According to PBEsol, CdMg4O6Zn (C2, no. 5) has a mean Zn–neighbor distance (6 nearest neighbors) of 2.162 angstrom and a mean Cd–neighbor distance (6 nearest neighbors) of 2.272 angstrom.